Calculated properties

## ferroelectric orthorhombic HfO2, La_{Hf}-Si_{Hf}, lowest formation energy configuration for each q
DFT-r2SCAN results
remark: not checked against measurements
relaxation volume at charge -1, Fermi level at the top of the valence band: 16.4 Å³
relaxation volume for q = -1, EF at the CBM: 14.6 Å³
dΔE_f/dε for (001) in-plane biaxial strain (positive in tension), q = -1, εF = 0 at the VBM: -346 meV/%
strain coefficient of the formation energy for uniaxial stress along [100], tension positive, charge state q = -1, EF = VBM: -128 meV/%

## a-SiCN:H with 21 at.% H (modeled as Si46N32C26H28), reaction Si-H + H2 → Si-H + H2 of one molecule with one Si-H bond, for a single site chosen for its low-energy transition state, bond length 1.47 Å, the Si under attack bound to 1 H, 2 N and 1 C and the departing H to 1 Si
PBE0-D3(BJ) on r2SCAN+rVV10 geometries results
remark: the glass is a bond-switching model; this glass's gap and easiest reactions may be those of defects
calculated electronic gap of the cell at k = 0 before the gas molecule enters: 4.65 eV
calculated cell bandgap at the Γ point with the molecule adjacent, prior to reaction: 4.63 eV
calculated zone-centre energy gap of the cell at the product geometry: 4.64 eV

## zinc-blende SiGe, Ni_{Si} center, chemically ordered alloy, most stable configuration at every charge state
DFT-HSE06 results
remark: the same atoms are lower as another defect; the spin is unsure; not checked against measurements
lowest principal elastic dipole moment at charge 0 (positive sign: defect expands the lattice): -6.3 eV
second-largest principal component of the elastic dipole tensor for charge state 0 (positive if the defect expands the lattice): 0.1 eV
largest principal value of the elastic dipole tensor in charge state 0 (positive for lattice expansion): 0.1 eV

## Ta at the coincidence interface of Rh(111) with O-terminated α-quartz SiO2(0001), one solute atom per 0.81 nm², matched at 13:4 surface cells, rotated by 13.9°, SiO2 strained by -1.5% and -1.5%
RPBE results
remark: not checked against measurements; an idealized interface, with no sites tried inside the SiO2; may depend strongly on the coverage
energy change on moving the solute from a substitutional site in bulk Rh to the most stable segregation site: -2.44 eV

## gaseous C7H20BNOSi (SMILES [BH3-][N+]1([Si](C)(C)C)CCOCC1), from the P21/c polymorph, 4 formula units per primitive cell
rev-vdW-DF2 results
dipole moment μ: 3.89 D
lowest harmonic vibrational frequency: 69 cm-1
mean bond length ⟨d(B–N)⟩: 1.648 Å
mean bond length ⟨d(Si–C)⟩: 1.873 Å
mean bond length ⟨d(Si–N)⟩: 1.856 Å

## aqueous-phase [CuF3(H2O)3], octahedral, S = 1
ωB97M-V/SMD//B3LYP-D4 with 12 explicit outer waters results
sum of IAO charges on the outer-shell water molecules: 0.27 e

## wurtzite GaN, Li_{Ga}-Zn_{Ga}, charge -1, spin 1, about Cs symmetry, nucleus: Ga with 4 N at 1.90 to 1.95 Å, 1.95 Å from the atom with the most spin, mean of 2 alike
PBEsol on HSE06 geometries results
⁶⁹Ga quadrupole coupling constant: 14.7 MHz
spin-up minus spin-down electron count in the atom's Voronoi cell: -0.001 electrons

## a-InGaZnO4 with OH coverage of 6.9 nm⁻², C atom (in C7H11NZr; bonded to 3 H and N; one of 2 alike) of the adsorbed product of the step O-H* + O-Zr(C5H5)(NMe2)2* → (O)2Zr(C5H5)(NMe2)* + HNMe2 (earlier: ZrCp(NMe2)3 binds at O-H and loses NMe2 as HNMe2), surface concentration Γ = 0.86 nm⁻²
r2SCAN+rVV10 results
remark: one small patch, and a learned potential made the glass; the surface is metastable, as it has a lower form; the product may have lower forms
shortest C–H bond length: 1.09 Å
longest C-H bond distance: 1.10 Å
length of the C–N bond: 1.47 Å
Δz above the uppermost heavy atom of the adsorbate-free surface: 0.4 Å